Calculated properties

Ge3Hg3Se5Te (space group C2/m, monoclinic); hybrid DFT (HSE06); DOS within ~0.4 eV of EF 0.177 states/eV per atom
palladium cobalt platinum germanide PdCo2PtGe2 (space group Amm2, orthorhombic), at 4.5 GPa; DFT (r2SCAN); DOS within ~0.4 eV of EF 0.429 states/eV per atom; maximum atom-resolved spin moment 1.700 μB
intermetallic YZnSn (space group P6_3/mmc, hexagonal); hybrid DFT (HSE06); DOS within ~0.4 eV of EF 0.146 states/eV per atom
intermetallic Ti7Sn4 (space group R-3m, rhombohedral); DFT-PBEsol; DOS within ~0.4 eV of EF 1.039 states/eV per atom